Bi1 Br1 Hg2 [#166], at 6 GPa
functional: GGA-PBE
lattice constant a: 4.098 Å
density: 10.62 g/cm³
mean distance to the nearest neighbour: 2.994 Å
shortest distance from Hg to its first shell of neighbours: 2.981 Å
longest distance from Hg to its first shell of neighbours: 3.033 Å
change in volume: -13.77 %